Calculated properties

Compound & Space group & Theory & Absorption of a small sphere in water (400 to 700 nm) [μm²/μm³] & Absorption of a small sphere in water (700 to 1350 nm) [μm²/μm³] \\
\hline
Co2MoSi & P4/mmm & DFT-r2SCAN & 9.1 & 5.1 \\
MgZr2Pd2Zn2 & C2/m & DFT-r2SCAN & 20 & 5.2 \\
Cd$_{2}$BaLi$_{2}$Ge$_{2}$ & R$\bar{3}$m & DFT-r2SCAN & 14 & 4.8 \\
ordered Mg$_{2.5}$Zn$_{2.5}$Pd & Immm & DFT-r2SCAN & 14 & 3.5 \\
Zn$_{8}$PdNi$_{2}$ & C2/m & DFT-r2SCAN & 16 & 4.5 \\
Ir2NiGe & Fmmm & DFT-r2SCAN & 10 & 3.1 \\
SnIrRhHf & I$\bar{4}$m2 & DFT-r2SCAN & 9.3 & 2.9 \\
L12 PtNi$_{3}$ & - & DFT-r2SCAN & 13 & 3.4 \\
Ga$_{4}$CuNiMg$_{2}$ & Amm2 & DFT-r2SCAN & 11 & 4.8 \\
Au$_{2}$Pt$_{2}$Ca$_{7}$ & Imm2 & DFT-r2SCAN & 41 & 5.4 \\
Fr$_{2}$Te$_{2}$Se$_{3}$ & C2/m & r²SCAN+rVV10 & 18 & 3.6 \\
ordered W$_{0.8}$Mo$_{0.2}$ & I4/m & DFT-r2SCAN & 10 & 5.4 \\
Ga$_{3}$RhMg$_{3}$ & C2/m & DFT-r2SCAN & 14 & 3.7 \\
PtLa$_{2}$Ge & P2$_{1}$/m & DFT-r2SCAN & 18 & 5.7 \\
LaCu2As2O4Te2 & C2/m & DFT-r2SCAN & 10 & 6.3 \\
NiTa$_{2}$Te$_{5}$ & Cmcm & r²SCAN+rVV10 & 14 & 5.0 \\
FePd4Cu3 & P4/mmm & DFT-r2SCAN & 16 & 3.1 \\
FeLa$_{3}$ & P$\bar{1}$ & DFT-r2SCAN & 15 & 5.0 \\
Hg$_{3}$SeS$_{2}$ & Cmc2$_{1}$ & r²SCAN+rVV10 & 7.1 & 3.0 \\
hcp Tm & - & DFT-r2SCAN & 16 & 6.0 \\
Pd$_{12}$Sc$_{3}$Sb & P4/mmm & DFT-r2SCAN & 10 & 4.6 \\
PdRh$_{3}$B$_{2}$ & C2/m & DFT-r2SCAN & 19 & 4.1 \\
LiAu2 & Cmcm & DFT-r2SCAN & 27 & 4.2 \\
Ba4SI4 & C2/m & r²SCAN+rVV10 & 6.1 & 27 \\